Computed values

At the r²SCAN level, GaAl3BAs5 (R3m, rhombohedral) (R3m ordering, 7% unlike pairs) shows a formation enthalpy of -0.35 eV per atom.
At the PBEsol level, Hf5MoCo4 (P4/mmm) shows a formation enthalpy of -0.31 eV per atom.
At the SevenNet-0 (machine-learned potential) level, LaAlO3 (P3m1, trigonal) shows a formation enthalpy of -2.81 eV per atom. When LaAlO3 (perovskite, R-3c) is measured, the formation enthalpy is -1801.6 kJ/mol, or -3.7345 eV/atom (298 K).
At the PBEsol level, Sr2NiO3Cl (P4/nmm) shows a formation enthalpy of -2.13 eV per atom.
According to r²SCAN, UNiCu4 (F-43m, cubic) has a formation enthalpy of 0.08 eV per atom.
According to SevenNet-l3i5 (machine-learned potential), Ga4AlN2As3 (R3m, rhombohedral) has a formation enthalpy of -0.20 eV per atom.
At the r²SCAN level, ScAg2BiS4 (P2/m) shows a formation enthalpy of -0.84 eV per atom.
At the LDA level, ZrCo3Ge2Si2 (Pm) (remark: doubtful: it includes the strain energy of another functional's geometry) shows a formation enthalpy of -0.41 eV per atom.